Simulation summary

Within DFT-r2SCAN, triclinic Ca₇In₂O₁₀ (calcium indium oxide) (space group P1̄, No. 2) is found to have a calculated density of 4.20 g/cc, a decomposition energy ΔEd (compound minus competing phases) of 32 meV/atom and a cohesive energy per atom of 5.35 eV atom⁻¹. MnCo (space group Cmmm) was studied in DFT-r2SCAN, where its largest local moment equals 3.49 μB, its net magnetization equals 0.00 T, its magnitude of the spin polarization at the Fermi level equals 0.00 % and its E(lowest non-FM order) − E(FM) equals -110 meV per magnetic atom. Within DFT-r2SCAN, Mn7Al6B28 (space group P6/m) is found to have a modulus of elasticity in shear of 134 GPa and a Young's modulus of elasticity of 322 GPa. olivine-type LiScSiO₄ was studied in DFT-HSE06, where its calculated VBM–CBM gap equals 6.66 eV.